{"compound": "amorphous InGaZnO4", "system": "In atom (bonded to 6 O; 2.23 Å from the defect) at an O vacancy (charge +2; the missing O was bonded to 3 In and 1 Zn; nearest metals In at 2.2 Å, Zn at 2.3 Å, In at 2.4 Å, In at 2.6 Å and Ga at 3.1 Å)", "method": "LAK on r²SCAN geometries", "remark": "such values missed their lab check, which had only other elements; a learned potential made the glass", "¹¹⁵In nuclear quadrupole coupling constant (C_Q) [MHz]": 302}